{"formula": "Zr2Al", "sg": "I4/mcm, No. 140", "xc": "r²SCAN+SOC + Boltzmann transport", "remark": "the same calculation in r2SCAN missed its lab check; the mean free path is too short for Boltzmann transport to be reliable", "a-axis phonon-limited resistivity at 373 K [μΩ·cm]": 67.4, "phonon-limited electrical resistivity along c at 373 K [μΩ·cm]": 41.5, "direction-averaged phonon-limited resistivity at 373 K [μΩ·cm]": 55.8}
{"formula": "MoPt2", "sg": "Immm, No. 71", "xc": "PBEsol + Boltzmann transport", "remark": "the same calculation in r2SCAN missed its lab check; the lattice has imaginary phonons at 295 K in one or more functionals", "a-axis phonon-limited resistivity at 373 K [μΩ·cm]": 11.1, "electrical resistivity due to phonon scattering at 373 K, current along b [μΩ·cm]": 21.3, "phonon-limited electrical resistivity along c at 373 K [μΩ·cm]": 31.2, "direction-averaged phonon-limited resistivity at 373 K [μΩ·cm]": 17.8}